compound, case, method, remark, intramolecular Co–Cl bond length of the adsorbed species [Å], intramolecular Co–H bond length of the adsorbed species [Å]
CoH(tmeda)Cl adsorbed on Co(0001), tmeda: tetramethylethylenediamine, rev-vdW-DF2, "some starts fell apart, so it may be short-lived", 2.49, 1.78